Within PBE+U, Ba3CaMn4F16 (space group Cm) is found to have a volume per atom of 16.2 Å³/atom.